Simulation summary

Crystal  System  Method  Remark  Shortest Ni–Si bond length between adsorbate and surface [angstrom]  Shortest bond from adsorbate Ni to surface Ni [angstrom]  Shortest N–Si bond length between adsorbate and surface [angstrom]  Shortest N–Ni bond length between adsorbate and surface [angstrom]  Longest nickel-nitrogen bond length in the adsorbate [angstrom]  Longest carbon-nitrogen bond length in the adsorbate [angstrom]
Ni(Me-amd)2 adsorbed on Ni/Si-terminated NiSi(010) (axes b < a < c)  Me-amd: N,N'-dimethylacetamidinate  rev-vdW-DF2  the surface itself rearranges; some starts fell apart, so it may be short-lived  2.20  2.49  1.83  2.03  2.21  1.48